r2SCAN gives SnSiC2 (P3m1) a static ε_r of 11.4.